Zn₃AuY₂ [Fmmm, No. 69] by r²SCAN => wavelength (dip in reflectance) 420 nm, reflectance (dip in reflectance) 30 %
PtMg₃Sc₃Si₂ [P6̄2m, No. 189] by r²SCAN => wavelength (dip in reflectance) 600 nm, reflectance (dip in reflectance) 44 %
TiIr₂Ge [I4/mmm, No. 139] by r²SCAN => wavelength (dip in reflectance) 630 nm, reflectance (dip in reflectance) 51 %
ErSb (erbium antimonide) [Pm3̄m, No. 221] by r2SCAN+rVV10 => wavelength (dip in reflectance) 640 nm, reflectance (dip in reflectance) 25 %
AlIr₄Sr₂Si₃ [P4̄m2, No. 115] by r²SCAN => wavelength (dip in reflectance) 520 nm, reflectance (dip in reflectance) 44 %
Zn₂AuCu [Pmmn, No. 59] by r²SCAN => wavelength (dip in reflectance) 450 nm, reflectance (dip in reflectance) 43 %
Rh₄HfLa₂As₃ [P4̄m2, No. 115] by r²SCAN => wavelength (dip in reflectance) 520 nm, reflectance (dip in reflectance) 43 %
AgSr [Pnma, No. 62] by r²SCAN => wavelength (dip in reflectance) 520 nm, reflectance (dip in reflectance) 59 %